Computed values

1. NbSi4Ti (space group F222): SevenNet-l3i5 (machine-learned potential) atomic volume 14.5 Å³/atom
2. Hf3O8Sn (space group P2/m): GGA-PBEsol atomic volume 12.3 Å³/atom
3. AlGaN2 (space group P3m1): PET-MAD-S 1.6 (machine-learned potential) atomic volume 10.9 Å³/atom
4. InLa2O6Sc (space group P2_1/c), -1.2% biaxial strain in the (001) plane: GGA-PBEsol atomic volume 13.3 Å³/atom